DFT results

formula & system & method & remark & result \\
\hline
vacuum-separated ZrO2 (-101) slab containing 12 cation layers and constructed from the monoclinic structure (space group P21/c) & clean surface & one-shot HSE06 on r2SCAN+rVV10 orbitals and geometries & this method missed its lab check; the k-mesh can miss a band edge & ionization energy (IE) from the bulk VBM to the mean vacuum level of the two faces 7.27 eV \\
a free-standing (001) film of 6 cation layers cut from tetragonal (P42/nmc) HfO2 & indexed on a 3.6 × 3.6 × 5.2 Å cell, with 1 H2O taken up on each face per 25 Å² cell & r2SCAN+rVV10 & not checked against measurements; the film left that phase as it relaxed, and what it became depends on the search; sensitive to the arrangement of H; the k-mesh can miss a band edge & two-surface average ionization energy (IE) 7.09 eV; electron affinity E_vac − E_C (avg. of both sides) 2.21 eV; computed energy gap (counting any surface states) 4.9 eV \\
isolated slab with 8 metal-atom layers built from bulk ferroelectric Pca21 Hf0.5Zr0.5O2 in the (101) orientation & spontaneous polarization along c, Hf/Zr/Hf/Zr plane sequence, 1 OH⁻/37 Å² added to the + face, 1 H⁺/37 Å² to the − face & one-shot HSE06 on r2SCAN+rVV10 orbitals and geometries & not checked against measurements; sensitive to the arrangement of H; the k-mesh can miss a band edge & ionization energy I at the face with positive polarization charge 7.00 eV; ionization potential of the negatively polarized surface 6.85 eV; electron affinity of the positive polar surface 1.47 eV; χ (P⁻ surface) 1.32 eV; computed energy gap (counting any surface states) 5.5 eV \\